Computed values

1. a-InGaZnO4, O vacancy (charge +1; the missing O was bonded to 1 In, 1 Ga and 2 Zn; nearest metals Ga at 1.9 Å, Zn at 2.2 Å, Zn at 2.3 Å, In at 2.5 Å and Zn at 3.3 Å): HSE06 (remark: not checked against measurements; a learned potential made the glass; it may ionize in a larger cell) energy relative to the mean of the two neighbouring charge states (positive if this form is never stable) 0.83 eV